Formula, System, Method, Result
gaseous Ti(OH)4, name: tetrahydroxotitanium, ωB97X-D3(BJ), zero-point vibrational energy 1.408 eV
gaseous AlCl(NH2)2⁺, "doublet, cation of: diamidochloroaluminium", ωB97X-D3(BJ), zero-point vibrational energy 1.423 eV; ω_min (harmonic) 133 cm-1; highest harmonic frequency 3670 cm-1
gaseous NbF4⁻, "singlet, anion of: niobium tetrafluoride", ωB97X-D3(BJ), zero-point vibrational energy 0.196 eV; ω_min (harmonic) 40 cm-1; highest harmonic frequency 608 cm-1
gaseous SnF4(thf)⁺, "doublet, in loosely held pieces, cation of: tetrafluoro(tetrahydrofuran)tin", ωB97X-D3(BJ), zero-point vibrational energy 3.363 eV
gaseous MgCl⁻, "singlet, anion of: magnesium monochloride", ωB97X-D3(BJ), zero-point vibrational energy 0.019 eV; harmonic frequency ωe 312 cm-1
gaseous HfCl3(NHtBu), name: (tert-butylamido)trichlorohafnium, ωB97X-D3(BJ), zero-point vibrational energy 3.866 eV
gaseous SiH2(PMe3)⁺, "doublet, cation of: dihydrido(trimethylphosphine)silicon", ωB97X-D3(BJ), zero-point vibrational energy 3.574 eV
gaseous GaCl(PH3), name: chloro(phosphine)gallium, ωB97X-D3(BJ), zero-point vibrational energy 0.737 eV; ω_min (harmonic) 96 cm-1; highest harmonic frequency 2504 cm-1
gaseous GeCl2(OH)⁺, "singlet, cation of: dichloro(hydroxo)germanium", ωB97X-D3(BJ), zero-point vibrational energy 0.469 eV; ω_min (harmonic) 147 cm-1; highest harmonic frequency 3792 cm-1
gaseous Si(NCO), name: (isocyanato)silicon, ωB97X-D3(BJ), zero-point vibrational energy 0.364 eV; ω_min (harmonic) 84 cm-1; highest harmonic frequency 2372 cm-1
gaseous ReO(OH), name: hydroxooxorhenium, ωB97X-D3(BJ), zero-point vibrational energy 0.430 eV
gaseous As(SiH3)2⁺, "singlet, rearranged, cation of: bis(silyl)arsenic", ωB97X-D3(BJ), zero-point vibrational energy 1.355 eV
gaseous AsF5⁻, "doublet, anion of: arsenic pentafluoride", ωB97X-D3(BJ), zero-point vibrational energy 0.297 eV; ω_min (harmonic) 157 cm-1; highest harmonic frequency 694 cm-1
gaseous Bi(SiH3)2⁺, "singlet, cation of: bis(silyl)bismuth", ωB97X-D3(BJ), zero-point vibrational energy 1.350 eV
gaseous SnH3(vinyl)⁺, "doublet, rearranged, cation of: trihydrido(vinyl)tin", ωB97X-D3(BJ), zero-point vibrational energy 1.801 eV
gaseous AlMe2(SiH3), name: dimethyl(silyl)aluminium, ωB97X-D3(BJ), zero-point vibrational energy 2.595 eV